First-principles data

When the band of the Si-O stretch of OH bonded to Hf and Si (mixed with the torsion of OH bonded to Si; 2 modes per cell) at the reacting site before the step Hf-O-H* + AlMe3 → Hf-O-AlMe2* + CH4 (earlier: HfCl4 binds at O-H and loses Cl as HCl, then H2O replaces the grafted group's Cl with OH, releasing HCl (three times)) on α-cristobalite SiO2(101) slab bearing 4.9 single silanols (≡Si-OH) per square nanometer of surface (1.6 nm² cell) is calculated with rev-vdW-DF2 (remark: not checked against measurements), the infrared intensity (per cell, field normal to the surface) is 26 km/mol.
We ran r2SCAN+rVV10 on the band of the rock of CH3 bonded to N (mixed with the antisymmetric N-C stretch of CH3 bonded to N; the 3rd highest in wavenumber of 3 such; 2 modes per cell) at the reacting site before the step SiMe3* → SiMe2* + Me* (earlier: SiMe3(NMe2) dissociates at its bond to NMe2) on bare Ru(0001) surface (1.0 nm² cell) (remark: not checked against measurements) and found that its infrared intensity (per cell, field normal to the surface) is 0.0 km/mol.
When the band of the Si-N stretch of N bonded to two C and Si (mixed with the N-C stretch of CH3 bonded to N; one mode per cell) at the reacting site after the step Hf(NEtMe)4 → Hf(NEtMe)3* + NEtMe* on Si(100)-p(2×2) (clean, buckled dimers) (1.2 nm² cell) is calculated with DFT (PBEsol) (remark: not checked against measurements; the product may have lower forms; rough, from few k-points), the infrared intensity (per cell, summed over both in-plane directions) is 15 km/mol.
When the band of the wag of NH2 bonded to Hf and Si (one mode per cell) at the reacting site after the step N-Hf(NH2)(NMe2)2* + NH3 → N-Hf(NH2)2(NMe2)* + HNMe2 (earlier: Hf(NMe2)4 binds at N-H and loses NMe2 as HNMe2, then NH3 replaces the grafted group's NMe2 with NH2, releasing HNMe2) on β-Si3N4(0001) with surface densities of 6.0 nm⁻² for NH2 and 6.0 nm⁻² for NH (1.5 nm² cell) is calculated with DFT (PBEsol) (remark: not checked against measurements; another conformer than in r2SCAN+rVV10; the product may have lower forms), the infrared intensity (per cell, field normal to the surface) is 41 km/mol.
We ran DFT (PBEsol) on the band of the rock of CH3 bonded to C (the highest in wavenumber of 3 such; one mode per cell) at the reacting site after the step O-AlMe(OiPr)* + H2O → O-Al(OH)(OiPr)* + CH4 (earlier: AlMe2(OiPr) monomer binds at O-H and loses Me as CH4) on amorphous InGaZnO4 with 6.9 OH/nm² (1.2 nm² cell) (remark: not checked against measurements; one small patch, and a learned potential made the glass; the product may have lower forms; rough, from few k-points) and found that its infrared intensity (per cell, summed over both in-plane directions) is 22 km/mol.
We ran rev-vdW-DF2 on the band of the antisymmetric Hf-O stretch of O bonded to two Hf (one mode per cell) at the reacting site before the step (O)2HfCl2* + H2O → (O)2HfCl(OH)* + HCl (earlier: HfCl4 binds at O-H and loses Cl as HCl, then the grafted group loses Cl as HCl to another O-H) on hydroxylated m-HfO2(-111) surface (OH coverage: 2.3 nm⁻² terminal, 2.3 nm⁻² bridging) (1.3 nm² cell) (remark: not checked against measurements) and found that its infrared intensity (per cell, field normal to the surface) is 140 km/mol.